Simulation summary

* Ba4Ta6O19 (space group I23): r2SCANh formation energy -3.27 eV per atom
* Hg3Sc7N6 (space group P-3m1): r²SCAN formation energy -1.69 eV per atom
* HgTe2 (space group P3221): HSEsol formation energy -0.11 eV per atom
* 12R-Cs2NaCrF6: r2SCAN+U formation energy -3.14 eV per atom